Calculated properties

According to HSE06 on r2SCAN geometries, an O atom (bonded to 2 In and 1 Zn; 3.66 Å from the defect) at an O vacancy with one H 2.3 Å away (charge -1; as H on metal; the missing O was bonded to 3 In and 1 Ga; the metals nearest to the vacant site are In at 1.9 Å, In at 1.9 Å, Ga at 2.1 Å, In at 2.6 Å and Ga at 3.6 Å) in amorphous InGaZnO4 (remark: such values missed their lab check; a learned potential made the glass; it may ionize in a larger cell; metals trap two of the electrons, and in HSE06 such forms are almost never as stable as charge +1) has a ¹⁷O QCC (C_Q) of 3.94 MHz.
According to DFT (r2SCAN), an O atom (neighbours Ga at 1.82 Å (which has 4 O), Ga at 1.85 Å (4 O), In at 2.30 Å (4 O); 3.62 Å from the defect) at an O vacancy (charge 0; the missing O was bonded to 1 In and 3 Ga; nearest metals Ga at 1.4 Å, In at 2.0 Å, Ga at 2.3 Å, Ga at 2.6 Å and Ga at 3.5 Å) in amorphous In-Ga-Zn oxide (In:Ga:Zn = 1:2:1) (remark: not checked against measurements; a learned potential made the glass; with the core hole its sign may differ) has an initial-state O 1s core-level shift (CLS) from the mean O binding energy in the defect-free film of -0.04 eV and an initial-state O 1s core-level binding energy shift relative to the same atom in the defect-free structure of -0.45 eV.
According to RPBE ΔSCF on r2SCAN+rVV10 geometries, a surface Cu atom (bonded to 9 Cu, and to Pt of the adsorbate; 0.1 Å above the adsorbate-free surface's top heavy atom; one of 3 alike) beside the adsorbed product of the step Pt(MeCp)Me3 → Pt(MeCp)Me2* + Me* on clean Cu(111) surface (surface coverage 1.14 nm⁻²) (remark: its lab check passed, but had no case like this; the product may have lower forms) has a binding energy of the Cu 2p3/2 photoemission line (zero at the Fermi level, calibrated using one measured line) of 932.50 eV and a Cu 2p3/2 binding energy shift relative to the substrate peak of -0.31 eV.
At the transition-state theory on RPBE with r2SCAN+rVV10's prefactor level, a single Hf adatom on bare CoSi2(111), ending in a Si-Co-Si trilayer (remark: the same calculation in r2SCAN+rVV10 missed its lab check on barriers) shows a Γ$_{hop}$ per path in the easiest direction at 25 °C of 6.2e-15 s⁻¹, a Γ$_{hop}$ per path in the easiest direction at 100 °C of 1.5e-09 s⁻¹, a Γ$_{hop}$ per path in the easiest direction at 250 °C of 0.0021 s⁻¹ and a Γ$_{hop}$ per path in the easiest direction at 400 °C of 5.2 s⁻¹.
According to transition-state theory on RPBE with PBEsol's prefactor, a single Au adatom at an A step (with a square microfacet) of Ti(0001) (remark: the same calculation in r2SCAN+rVV10 missed its lab check on barriers; the prefactor is assumed, and may be tenfold off) has an exchange-mediated step-descent rate per path, 25 °C of 5100 s⁻¹, an exchange-mediated step-descent rate per path, 100 °C of 260000 s⁻¹, an exchange-mediated step-descent rate per path, 250 °C of 2.3e+07 s⁻¹ and an exchange-mediated step-descent rate per path, 400 °C of 2.7e+08 s⁻¹.
According to CCSD(T)//ωB97X-D3(BJ), the gas-phase dissociative ionization e⁻ + Pt(MeCp) → Pt⁺ + MeCp + 2 e⁻ (remark: not checked against measurements; a large triples correction) has a thermodynamic energy threshold E$_{thr}$ at 0 K of 11.56 eV.
At the PBEsol on r2SCAN geometries level, B on Ni's site in amorphous Ni55W45 (mean over sites) (remark: the same calculation in r2SCAN missed its lab check; a learned potential made the glass; some hops differ from the host atom's; only 2 sites gave a value; sites were chosen for an easy hop of the host's atom) shows a vacancy-assisted diffusion activation energy measured from the Ni self-diffusion value (difference of migration barriers, less the binding to the vacancy) of -0.51 eV.
At the DFT (r2SCAN) level, PdSi(101) surface in No. 62 (MnP structure type, b < a < c setting, 16.5 Å thick slab, 1×1 relaxation cell, cut across an interplanar spacing of 0.85 Å, both faces Si-terminated, for the Pd atom 2.07 Å beneath the outermost atom) shows an out-of-plane displacement Δz from the bulk site (positive outward) of -0.02 angstrom, an in-plane displacement from the bulk position of 0.00 angstrom, a Bader effective charge Q of -0.73 e and a minimum Pd-Si distance of 2.41 angstrom.
According to r2SCAN ΔSCF on r2SCAN+rVV10 geometries, a C atom (bonded to 2 H, O and C; one of 4 alike) of intact adsorbed Si(OEt)4 on clean GaAs(110) slab (surface coverage 0.74 nm⁻²) (remark: not checked against measurements; less sure, as electrons probably drifted into a level that the hole pulls down) has a C 1s XPS binding-energy shift from gaseous TEOS C bonded to 2 H, O and C of -0.31 eV and a final-state (screening) part of the C 1s shift (relative to C bonded to 2 H, O and C in gaseous Si(OEt)4) of -1.77 eV.
According to RPBE//r2SCAN+rVV10, the reaction SiH2Cl2(g) → SiHCl2* + H* (dissociative adsorption; SiHCl2 goes to the B atom and H to the Ge atom) at the two atoms of one dimer (bare Ge and bare B) on clean Ge(001)-2x1 (A = 2.56 nm² per surface cell) (remark: r2SCAN+rVV10 missed its lab check on barriers; a higher saddle may lie on the way; one fragment hasn't reached its own site; other bonds change too; the saddle covers only a later part of the step; the saddle covers only part of the step) has a reverse activation barrier E$_{a}$(rev) of 1.06 eV.
According to hybrid DFT (HSE06), a Pd-on-Ba substitution in tetragonal BaTiO$_{3}$ (remark: the perfect host is probably unstable at 0 K) has a nearest-neighbor Pd-O distance (charge state +2) of 1.86 angstrom, an off-center displacement of Pd (charge state +2) of 1.03 angstrom, a nearest-neighbor Pd-O distance (charge state +1) of 1.92 angstrom, an off-center displacement of Pd (charge state +1) of 1.35 angstrom, a nearest-neighbor Pd-O distance (charge state 0) of 2.01 angstrom and an off-center displacement of Pd (charge state 0) of 1.51 angstrom.
At the RPBE level, diffusion of the pair of substitutional Ni and a vacancy on Al sites in bulk Al3Sc (remark: the same calculation in r2SCAN missed its lab check) shows an energy barrier for migration of 1.20 eV.